Compound & Space group & Case & Method & Result \\
\hline
delafossite AgTaN$_2$ & - & +1% biaxial strain in the (0001) plane & MACE-MPA-0 (machine-learned potential) & strain-induced change in total energy 3.054 meV per atom; ⟨σ$_∥$⟩ (tension positive) 3.444 GPa \\
cubic perovskite NdCoO$_3$ & Pm$\bar{3}$m, No. 221 & - & GGA-PBE & ΔH$_f$ -2.10 eV per atom \\